[r²SCAN] Ir2Au3 (I4/mmm): V/N = 16.2 Å3/atom
[r²SCAN+rVV10] Ba2OSe (P4/nmm): V/N = 29.1 Å3/atom